r2SCAN+SOC gives the (001) surface of HfNb2Sb (Cmcm) (5.3 Å film) an electronic DOS in a window of about ±0.2 eV centered on the Fermi energy of 0.932 states/eV per atom. hybrid DFT (HSE06) gives TiW3 (Immm, no. 71) an electronic DOS in a window of about ±0.2 eV centered on the Fermi energy of 0.611 states/eV per atom and an average vF of 5.038 10⁵ m/s. DFT (LDA) gives Ti3Co2Cu (P4/mmm, no. 123) an electronic DOS in a window of about ±0.2 eV centered on the Fermi energy of 1.169 states/eV per atom and a maximum atom-resolved spin moment of 0.001 μB. v2-sregTM gives Y2Ni2Sn(010) surface (Immm, no. 71) (thickness t = 8.3 Å) an electronic DOS in a window of about ±0.2 eV centered on the Fermi energy of 0.846 states/eV per atom. DFT (PBEsol) predicts that AuNi3Sn3(010) surface (Cm, no. 8) (thickness t = 4.0 Å) has an electronic DOS in a window of about ±0.2 eV centered on the Fermi energy of 0.966 states/eV per atom. MS0 gives the (11-20) surface of HfInSe2 (R3m) (3.6 Å film) an electronic DOS in a window of about ±0.2 eV centered on the Fermi energy of 0.397 states/eV per atom. DFT (r2SCAN) predicts that TiCoGe2(100) surface (P4/nmm, no. 129) (thickness t = 3.7 Å) (remark: doubtful) has an electronic DOS in a window of about ±0.2 eV centered on the Fermi energy of 0.603 states/eV per atom. DFT (PBEsol) predicts that Au3Ag2Sn2(001) surface (C2/m, no. 12) (thickness t = 12.7 Å) has an electronic DOS in a window of about ±0.2 eV centered on the Fermi energy of 0.291 states/eV per atom. DFT (LDA) gives the (110) surface of NbVFe2 (P4/mmm) (5.9 Å film) (remark: doubtful) an electronic DOS in a window of about ±0.2 eV centered on the Fermi energy of 1.117 states/eV per atom, a spin polarization around the Fermi energy of -33.06 % and a maximum atom-resolved spin moment of 0.986 μB. hybrid DFT (HSE06) predicts that SrAuZnSi2(100) surface (I-4m2, no. 119) (thickness t = 4.3 Å) has an electronic DOS in a window of about ±0.2 eV centered on the Fermi energy of 0.253 states/eV per atom. WC predicts that MgSc2B6(10-10) surface (P6/mmm, no. 191) (thickness t = 14.0 Å) has an electronic DOS in a window of about ±0.2 eV centered on the Fermi energy of 0.240 states/eV per atom. MVS gives Hf2Nb3C2N3 (C2/m, no. 12) an electronic DOS in a window of about ±0.2 eV centered on the Fermi energy of 0.338 states/eV per atom.